monoclinic Y8Te3 in C2/m, no. 12, +2% equibiaxial strain in (100) / PET-OMAD-S (machine-learned potential) / volume: 29.4 Å³/atom
orthorhombic ordered Ta0.25Nb0.75Ni2Cu in Fmm2, no. 42, external pressure of 2.5 GPa / r²SCAN / volume: 12.2 Å³/atom